{"formula": "tetragonal intermetallic Mg₅PdAl", "sg": "P4/mmm", "case": "V_Al× center, simulation box of 56 atoms", "xc": "r2SCAN", "electronic DOS in a window of about ±0.4 eV centered on the Fermi energy [states/eV per atom]": 0.344}
{"formula": "(010) monoclinic intermetallic Ru₃Pt₂Ni surface", "sg": "Cm", "case": "6.8 Å slab", "xc": "r2SCAN", "remark": "doubtful", "surface energy [J/m2]": 2.6}
{"formula": "rhombohedral intermetallic Sc₃HfPd₄", "sg": "R3̄m", "xc": "PBEsol", "enthalpy of formation [eV/atom]": -0.8}
{"formula": "cubic BaFeO3", "sg": "Pm-3m", "case": "Al substituting for Fe, 1 in 7", "xc": "r2SCAN", "remark": "doubtful: the cells may differ in a second way, such as a distortion that only some of them made, so their differences needn't come from the stated change", "substitutional energy [eV]": -3.2}
{"formula": "cubic zinc copper oxide (Zn₃CuO₄)", "sg": "Pm3̄m", "xc": "PBEsol", "remark": "doubtful: the cell and its end members may not have kept one structure", "mixing energy relative to ZnO and CuO in the Fm3̄m structure [meV per atom]": 1.537}
{"formula": "Ag2H2OFI", "sg": "P21", "case": "S substituting for F, 1 in 4", "xc": "HSE06", "theoretical ε(lowest unoccupied) − ε(highest occupied) [eV]": 1.099, "M_tot per cell [Bohr magnetons]": 1, "highest spin magnetic moment among all atomic sites [Bohr magnetons]": 0.367}
{"formula": "monoclinic MgB₂F₈", "sg": "C2/m", "xc": "HSE12s", "theoretical Eg [eV]": 11.4}
{"formula": "monoclinic Sr₂SnSbP", "sg": "Cm", "xc": "SOGGA11-X", "remark": "doubtful: it includes the strain energy of another functional's geometry", "mixing energy relative to Sr₂SnSb₂ and Sr₂SnP₂ in the Cmc21 structure [meV per atom]": 34.88}
{"formula": "monoclinic palladium aluminum antimonide (Pd₈Al₂Sb)", "sg": "C2/m", "case": "(100)-oriented surface, 6.6 Å slab", "xc": "r2SCAN+SOC", "electronic DOS in a window of about ±0.2 eV centered on the Fermi energy [states/eV per atom]": 0.454}
{"formula": "tetragonal intermetallic Ti₃Fe₂Al", "sg": "P4/mmm", "case": "Fe_Ti× center (13-fold site), 24 atoms per supercell, pure elements as reference", "xc": "vdW-DF-C09", "remark": "doubtful: it includes the strain energy of another functional's geometry", "energy of formation [eV]": 1.0}
{"formula": "monoclinic ordered HfS₀.₅Te₁.₅", "sg": "C2/m", "xc": "r2SCAN-L", "electronic DOS in a window of about ±0.4 eV centered on the Fermi energy [states/eV per atom]": 0.182}
{"formula": "Ba2LaRuO6", "sg": "R-3", "case": "Zn substituting for Ru, 1 in 4", "xc": "PBEsol", "remark": "not the ground state; doubtful", "M_tot per cell [Bohr magnetons]": 8.074}
{"formula": "(112̄0) rhombohedral Hf₂PSe surface", "sg": "R3m", "case": "5.4 Å slab", "xc": "vdW-DF3-opt2", "remark": "doubtful: it includes the strain energy of another functional's geometry", "surface energy [J/m2]": 1.4}
{"formula": "(112̄0) hexagonal intermetallic BaAuSn surface", "sg": "P6̄m2", "case": "7.3 Å slab", "xc": "PBEsol", "electronic DOS in a window of about ±0.2 eV centered on the Fermi energy [states/eV per atom]": 0.674}
{"formula": "tetragonal thallium zinc fluoride (Tl₂ZnF₄)", "sg": "I4/mmm", "case": "(001)-oriented surface, 20.7 Å slab", "xc": "HISS", "theoretical Eg [eV]": 5.4}
{"formula": "hexagonal LaBr3", "sg": "P63/m", "case": "S substituting for Br, 1 in 18", "xc": "PBE0", "theoretical ε(lowest unoccupied) − ε(highest occupied) [eV]": 2.590, "M_tot per cell [Bohr magnetons]": 1, "highest spin magnetic moment among all atomic sites [Bohr magnetons]": 0.696}
{"formula": "monoclinic zirconium niobium molybdenum carbide (Zr₆NbMoC₈)", "sg": "C2/m", "xc": "r2SCAN+SOC", "electronic DOS in a window of about ±0.4 eV centered on the Fermi energy [states/eV per atom]": 0.236}
{"formula": "triclinic ruthenium platinum nickel silicide (RuPtNi₂Si₈)", "sg": "P1̄", "case": "Li_Ni center, site fraction 1/6", "xc": "PET-OMat-S (machine-learned potential)", "substitutional energy [eV]": 2.2}
{"formula": "monoclinic magnesium zinc gallium oxide (MgZnGa₄O₈)", "sg": "C2/m", "case": "Oᵢ× center, 28 atoms per supercell, pure elements as reference", "xc": "r2SCAN", "energy of formation [eV]": 2.6}
{"formula": "Hf2TaSe3Te3", "sg": "P3m1", "case": "neutral Ta-on-Hf antisite (next to 6 Te), 36-atom cell, from the pure elements", "xc": "PET-MAD-S 1.6 (machine-learned potential)", "remark": "doubtful: it includes the strain energy of another functional's geometry", "energy of formation [eV]": 1.7}
{"formula": "intermetallic Ba₂MgAu", "case": "(110) surface slab, approximately 8 Å thick, indexed in the ordered unit cell, with Cu on the outermost Au sites", "xc": "PBEsol", "mean nearest-neighbour (NN) spacing [Å]": 3.349, "separation of the outermost nuclei along the surface normal [Å]": 5.734, "nearest-neighbour distance from a substitution site to the rest of the slab [Å]": 3.124}
{"formula": "full-Heusler Co₂FeAl", "case": "Zn_Al center, site fraction 1/8", "xc": "r2SCAN", "length of lattice vector a [Å]": 5.659, "average distance from the impurity site to the 8 nearest atoms [Å]": 2.461, "atomic volume change ΔΩ/Ω0 [%]": -0.001}
{"formula": "Hf3Sc3Ru4Ni2", "sg": "I4/mmm", "xc": "r2SCAN", "volume [Å³ per atom]": 16}
{"formula": "monoclinic zirconium telluride (ZrTe₃)", "sg": "P2₁/m", "xc": "r2SCAN+D3(BJ)", "electronic DOS in a window of about ±0.4 eV centered on the Fermi energy [states/eV per atom]": 0.278}